gaseous Nb(tBu)F4, name: (tert-butyl)tetrafluoroniobium by ωB97M-V//ωB97X-D3(BJ) (remark: the ion is at best metastable) => change in cation energy upon geometry optimization from the neutral structure -1.24 eV